DFT results

| formula | space group | method | remark | energy of mixing from Sb2OSSe and Sb2OSTe in the C2/m structure [meV/atom] |
|---|---|---|---|---|
| Sb₄O₂S₂TeSe | Cm, #8 | HSE06+D3(BJ) | doubtful: it includes the strain energy of another functional's geometry | 3.146 |